Calculated properties

Formula  Case  Method  Result
indium-doped wurtzite AlN (25% of cation sites)  fully relaxed Al36In12N48 supercell, one special quasi-random structure  r²SCAN+rVV10  mean net Bader charge of Al 2.50 e; mean net Bader charge of In 1.55 e; mean net Bader charge of N -2.26 e
Zn/Si co-substituted AlN in the layered hexagonal phase, kept flat, with cation-site fractions of 8.33% and 8.33%, respectively  pinned to the wurtzite polymorph's (0001) surface mesh, biaxial in-plane strain of +3%, cation disorder from a single Al40Zn4Si4N48 SQS  r²SCAN+rVV10  mean net Bader charge of Al 2.53 e; mean net Bader charge of Zn 1.14 e; mean net Bader charge of Si 3.17 e; mean net Bader charge of N -2.47 e